LuThPd2 [Amm2, orthorhombic]
functional: PBEsol, Reuss's bound at 300 K
Reuss bulk modulus at 300 K by PBEsol: 102 GPa

Cs6AuBiF [F-43m, cubic]
functional: r²SCAN
net moment: 0.11 μB/atom

LuCuSi [P63mc]
functional: r²SCAN
net moment: 0.00 μB/atom

Ti3V2Ir2Si [P-4m2, tetragonal]
functional: GGA-PBE
energy of formation: -0.57 eV/atom

Pb5CuF12 [Cmm2, orthorhombic]
functional: r²SCAN
remark: the magnetic order is undecided
largest atomic moment: 0.74 μB
magnetisation: 0.04 T
lead of parallel spins over the best other order: 0.0 meV per magnetic atom

Ca3La8Ni6Ru2 [R-3m, rhombohedral]
functional: the learned potential PET-OMATPES, at its own relaxed structure and not DFT's
volume in a learned potential, at its own relaxed structure: 32.08 Å³ per atom
formation energy in a learned potential, at its own relaxed structures: -0.171 eV per atom
energy above rivals in a learned potential, at its own relaxed structures: 76 meV per atom

Lu2InH [I-4m2, tetragonal]
functional: r²SCAN
volume: 19.9 Å³/atom

Tl2MgSnTe4 [I-42m, tetragonal]
functional: HSEsol
calculated band gap: 0.80 eV

omeiite (OsAs2)
functional: r²SCAN
net moment: 0.00 μB/atom

NiAs-type PtSb [P6_3/mmc, hexagonal]
functional: GGA-PBE
net moment: 0.00 μB/atom

K2NaAlF6 (dipotassium sodium hexafluoroaluminate) [Fm-3m, cubic]
functional: G0W0 from r2SCAN, before the exciton
calculated band gap by G0W0, before the exciton: 12.34 eV

RbScW2O8 (rubidium scandium double tungstate) [P-3m1, trigonal]
functional: r²SCAN
energy of formation: -2.69 eV/atom

Li2ReN3 [Imm2]
functional: GGA-PBE
energy of formation: -0.41 eV/atom

Lu2CI [I41/amd]
functional: r²SCAN
volume: 21.6 Å³/atom

Mn2ClF3 [Imm2, orthorhombic]
functional: r2SCAN+U
largest atomic moment: 4.11 μB
magnetisation: 0.00 T
lead of parallel spins over the best other order: -15 meV per magnetic atom

Sr2TiGeN4 [P4mm, tetragonal]
functional: HSE06
energy of formation: -0.87 eV/atom